First-principles data

tetragonal GaMn2Ta (#123) by PBEsol -> volume 13.0 Å3/atom